DFT results

Compound; Space group; Theory; Result
Co4 Ni1 Te10; C2/m; DFT-r2SCAN; net magnetization 0.0 μB/atom
Al8 Ba3 O16 Ra1; P-31m; DFT-r2SCAN; "shear modulus μ 44 GPa; Young modulus 115 GPa"